Calculated properties

Cu3Al (space group Pmmn), free-standing 0.49 nm diameter [001] nanowire, with the a axis shorter than b, 7 atoms per repeat, as Al2Cu5, 300 K, current along the wire by PBEsol on rescaled r2SCAN geometries (remark: not checked against measurements; partly reconstructed from the ideal cut; run without spin, though it may be magnetic) → ballistic conductance (Fermi level shifted by -0.2 eV) 1.80 G₀, ballistic conductance (Fermi level shifted by -0.1 eV) 1.66 G₀, ballistic conductance (Fermi level shifted by +0.1 eV) 3.30 G₀, ballistic conductance (Fermi level shifted by +0.2 eV) 3.00 G₀